Compound  Case  Functional  Remark  Absolute IR intensity A per cell (E ∥ surface, both directions summed) [km/mol]
amorphous SiO2 with 4.1 OH/nm²  band of the Si-O stretch of OH bonded to Si (mixed with the bend of OH bonded to Si; motion of the slab's own bonds; the higher in wavenumber of 2 such; one mode per cell) at the reacting site before the step O-H* + O-SiCl3* → (O)2SiCl2* + HCl (earlier: SiCl4 binds at O-H and loses Cl as HCl), in-plane cell area of 1.5 nm²  DFT-PBEsol  not checked against measurements; one small patch, and a learned potential made the glass; rough, from few k-points  220